Computed values

| compound | case | functional | remark | intrinsic-atomic-orbital (IAO) charge of O (ground state) [e] |
|---|---|---|---|---|
| a-Al<sub>2</sub>O<sub>3</sub> on a-InGa<sub>3</sub>Zn<sub>2</sub>O<sub>8</sub> | O atom (bonded to 1 H at 1.00 Å, 1 Al at 1.74 Å and 1 In at 2.13 Å; bonded to the added H; 2.1 Å into the amorphous InGa3Zn2O8 from the interface) at N on O's site with added H (charge +6; 1.6 Å into the amorphous InGa3Zn2O8 from the interface) in a stack | DFT-HSE06 | one small model of the interface; includes a wider rearrangement of the stack; an unsure alignment | -0.81 |